AM05 predicts that orthorhombic InGaPAs (Pmm2) (remark: without LO-TO splitting) has an ω_max(Γ) of 322 cm-1.
PBEsol+D3(BJ) predicts that tetragonal KLiSnN2 (P-4m2) (+1% biaxial strain in the (100) plane) has an energy relative to the unstrained structure of 1.180 meV per atom and a mean in-plane stress σ∥ (positive = tensile) of 1.265 GPa.
r²SCAN predicts that a two-dimensional crystal of gallium monoselenide (+1.5% uniaxial strain along a shortest lattice vector) has a lowest q = 0 optical phonon frequency ν_opt (minus sign if imaginary) of 55.77 cm-1.
PET-OMat-S (machine-learned potential) gives orthorhombic Cd2ZnSe2Te (Immm) a K0 of 55 GPa.
PBE+D3(BJ) gives trigonal Au2CuClBr2 (P3m1) a volume of 20.7 Å3/atom.
GGA-PBEsol gives monoclinic TaVO5 (P21/m) (at 3 GPa) a hole effective mass (harmonic mean over directions) of 2.496 m_0.
GGA-PBEsol predicts that In4PAs3 (R3m) has a ρ of 5.391 g/cm^3, a mean nearest-neighbour (NN) spacing of 2.602 angstrom, a lattice parameter a of 4.272 angstrom, a c of 41.81 angstrom and a ⟨d⟩ from the In site to its 4 NNs of 2.615 angstrom.
rSCAN gives rhombohedral Bi2PbSnO6 (R-3) a computed lowest direct band-gap energy E_dir of 2.089 eV.
GGA-PBEsol predicts that titanium(IV) oxide(B) (C2/m) (+2.4% biaxial strain in the (001) plane) has a largest Ti–ligand distance in the first coordination shell of 2.147 angstrom and a lattice strain Δd/d0 of the (001) planes of -1.702 %.
GGA-PBEsol gives NaYF4 (R-3m) a Voigt–Reuss–Hill shear modulus of 32.08 GPa, a Hill-averaged Young's modulus of 80.21 GPa, a stiffness matrix element C11 of 130.5 GPa, a stiffness matrix element C12 of 45.24 GPa and a stiffness matrix element C13 of 25.22 GPa.
GGA-PBEsol gives monoclinic ScCu2AlO4 (C2/m) a volume of 11.3 Å3/atom.
Tersoff (force field) gives trigonal Ge5Si3 (P3m1) a volume of 21.6 Å3/atom.